Within r2SCAN+rVV10, La/Al co-doped BaTiO<sub>3</sub> perovskite (1 La replacing Ba and 1 Al replacing Ti per 8 f.u.) (one quasi-random realization, no residual stress) (remark: not checked against measurements) is found to have a formation energy relative to 0.875 perovskite BaTiO<sub>3</sub> + 0.125 perovskite LaAlO<sub>3</sub> of 88.1 meV per formula unit.